| Compound | Symmetry | Case | Functional | Remark | Result |
|---|---|---|---|---|---|
| Al<sub>4</sub>FeY | Pmma, #51 | - | HSE | - | theoretical E<sub>g</sub> 0.00 eV |
| ScAsO<sub>4</sub> | Cmcm, #63 | - | HSE | - | theoretical E<sub>g</sub> 4.93 eV |
| GaAg<sub>6</sub>Au<sub>5</sub>(0 0 1) surface | Immm, #71 | 6.0 Å thick | HSE | - | theoretical E<sub>g</sub> 0.00 eV |
| Ni<sub>3</sub>PdCo<sub>4</sub> | C2/m, #12 | neutral Ni-on-Co antisite defect (next to 9 Co and 3 Ni), 32-atom cell, μ<sub>i</sub> = μ<sub>i</sub>(pure element) | SevenNet-0 (machine-learned potential) | - | ΔE<sub>f</sub> 0.11 eV |
| ZnHg<sub>2</sub>Cd<sub>2</sub>Se<sub>4</sub>S | Cm, #8 | - | MACE-MPA-0 (machine-learned potential) | - | bulk modulus 43 GPa |
| Sn<sub>4</sub>AuNi<sub>2</sub>(11-20) surface | R-3m, #166 | 4.2 Å thick | HSE | - | work function Φ 4.53 eV |
| FeYGe(1 0 0) surface | I4/mmm, #139 | 6.0 Å thick | HSE | - | theoretical E<sub>g</sub> 0.00 eV |
| Li<sub>2</sub>SeI<sub>6</sub> | R-3, #148 | two-dimensional crystal, 3-layer | r²SCAN+D4 | - | IP 6.59 eV |
| Ga<sub>6</sub>Zn<sub>2</sub>Fe | P-62m, #189 | - | GGA-PBEsol | - | theoretical E<sub>g</sub> 0.00 eV |
| PtNbSi | Pnma, #62 | - | M06-SX | - | N(E) within ~0.4 eV of E<sub>F</sub> 0.351 states/eV per atom |
| Sc<sub>3</sub>Y<sub>3</sub>MgSe<sub>8</sub> | R-3m, #166 | - | r²SCAN+D3(BJ)-ATM | - | N(E) within ~0.4 eV of E<sub>F</sub> 0.296 states/eV per atom |
| Cd3S2Se | R3 | Sb substituting for Se (site 2 of 2), 1 in 4 | r²SCAN+D3(BJ) | - | theoretical largest E<sub>g</sub> near the Fermi energy 0.557 eV; theoretical E<sub>LUMO</sub> − E<sub>HOMO</sub> 0.000 eV |
| Ga<sub>3</sub>InAg<sub>4</sub>La<sub>2</sub> | P-4m2, #115 | Sn dopant on an In site, 1 of 4 replaced | r²SCAN | - | unit-cell parameter a 4.446 angstrom; c 11.10 angstrom; doped-site bond distance d<sub>avg</sub>, averaged over the 4 nearest neighbours 2.737 angstrom; volumetric strain based on volume per atom -0.029 % |
| BiGaTe<sub>2</sub>(10-10) surface | R-3m, #166 | 3.8 Å thick | GGA-PBEsol | doubtful | work function Φ 4.84 eV |
| PdPtCa<sub>2</sub>(1 1 0) surface | Fm-3m, #225 | 9.7 Å thick | BEEF-vdW | - | work function Φ 3.28 eV |
| CsIF<sub>6</sub> | R-3, #148 | S dopant on a F site, 1 of 18 replaced | GGA-PBEsol | - | unit-cell parameter a 8.218 angstrom; c 8.573 angstrom; mean distance between the dopant and the closest atom 2.266 angstrom; volumetric strain based on volume per atom 5.483 % |